Computed values

HfSSe (space group P3m1, #156), biaxially strained by +0.5% in the (0001) plane
functional: vdW-DF
remark: without LO-TO splitting
highest phonon wavenumber at q = 0 (without LO–TO splitting): 287 cm^-1